* adsorbed Cu monomer at a type-B step (triangular microfacet) on Re(0001): transition-state theory on PBEsol with r2SCAN+rVV10's prefactor (remark: the same calculation in r2SCAN+rVV10 missed its lab check on barriers) step-down hop rate per path at 25 °C 1.9e+06 s⁻¹, step-down hop rate per path at 100 °C 3.1e+07 s⁻¹, step-down hop rate per path at 250 °C 7.1e+08 s⁻¹, step-down hop rate per path at 400 °C 4.1e+09 s⁻¹
* Pd$_2$Si (space group P$\bar{6}$2m), Sn diffusion by exchange with a vacancy, Pd-site substitutional–vacancy pair, vacancy also on the Pd site: RPBE on r2SCAN geometries (remark: not checked against measurements; an upper bound; activation energies built on it missed their lab check) E$_m$ in the (001) plane 1.19 eV, highest saddle-point energy for solute jumps, relative to the most stable solute–vacancy pair 0.50 eV
* zinc-blende InP, complex of substitutional Se on the P site and a missing In atom, charge -1, spin 1/2, about Cs symmetry, nucleus: Se with 3 In at 2.64 to 2.66 Å, part of the defect, 4.17 Å from the atom with the most spin: HSE06 ∫(ρ↑ − ρ↓) dV over the atom's Voronoi cell 0.004 electrons, PAW-sphere p spin population of the atom 0.002 electrons
* H loss from adsorbed Si$_3$H$_8$ to give SiH$_3$SiH$_2$SiH$_2$* and H* on the Co/Si termination of CoSi(100) after preadsorption of 3.4 CO/nm², A = 1.17 nm²: RPBE//rev-vdW-DF2 (remark: the top lies below the separated reactants or products) E$_{TS}$ relative to the gas-phase reactant -0.95 eV
* V_O + H near the interface of a-HfO$_2$ on a-Al$_2$O$_3$, 5.0 Å from interface 1 on the amorphous Al$_2$O$_3$ side: HSE06 (remark: one site in one model; the glass itself may hold the carrier; this method missed its lab check) E(+1/-1) − E$_V$, with E$_V$ of amorphous HfO$_2$ 4.63 eV
* an O vacancy with added N near the interface of amorphous HfO2 on amorphous InGaZn4O7, 2.7 Å into the amorphous InGaZn4O7 from interface 1: HSE06 (remark: one site in one model; the glass itself may hold the carrier; the passivant doesn't stay bonded at the defect; the defect moves or rebonds away from this site; includes a wider rearrangement of the stack; an unsure charge correction; its depth differs with its charge; this method missed its lab check) E(+5/+4) − E$_V$, with E$_V$ of amorphous InGaZn$_4$O$_7$ 1.75 eV
* In-Ga-Zn oxide (amorphous, 2:1:1 metal atomic ratio), O atom (bonded to 1 In, 2 Ga and 1 Zn at 1.86 to 2.14 Å), defect-free, melt-quenched sample 8: HSE06 on r2SCAN geometries (remark: such values missed their lab check; a learned potential made the glass) ¹⁷O QCC (C_Q) 2.78 MHz
* amorphous Ga-Zn oxide (Ga:Zn = 5:1), O atom (neighbours Ga at 1.82 Å (which has 4 O), Ga at 1.89 Å (5 O), Zn at 2.02 Å (4 O); 2.53 Å from the defect) at an O vacancy holding one H (charge +1; as H on metal; the missing O was bonded to 2 Ga and 1 Zn; nearest metals Ga at 1.8 Å, Ga at 2.2 Å, Zn at 2.4 Å, Ga at 2.9 Å and Ga at 3.1 Å): r²SCAN (remark: not checked against measurements; a learned potential made the glass; without the cell's charged background, about 0.2 eV higher per unit of positive charge; with the core hole its sign may differ) initial-state ΔBE(O 1s) vs. the O mean in the defect-free film -0.02 eV, O 1s binding energy shift without final-state effects, relative to the same atom in the absence of the defect 0.21 eV